PBEsol ΔSCF on r2SCAN+rVV10 geometries gives a surface Ru atom (bonded to H, 6 Al and 4 Ru; level with the adsorbate-free surface's top heavy atom; one of 2 alike) beside reacted SiH2Cl2 (split into ClSi (on Ru), 2 × H (on Ru) and Cl (on Al and Ru)) on clean (110)-oriented RuAl surface (adsorbed at a surface density of 1.00 × 10¹⁴ per cm²) (remark: its lab check passed, but had no case like this; other products may be lower) a Ru 3d5/2 relative binding energy (substrate line set to zero) of -0.05 eV. RPBE ΔSCF on r2SCAN+rVV10 geometries predicts that a Ru atom (bonded to 7 C, and to Mo of the surface) of intact adsorbed tricarbonyl(1,3-cyclohexadiene)ruthenium on clean Mo(110) (adsorbed at a surface density of 0.89 × 10¹⁴ per cm²) (remark: not checked against measurements; less sure for a transition metal in a compound) has a core-level Ru 3d5/2 binding-energy shift (relative to Ru bonded to 7 C in gaseous Ru(chd)(CO)3, after adding the adsorbate-free surface's work function) of -2.12 eV.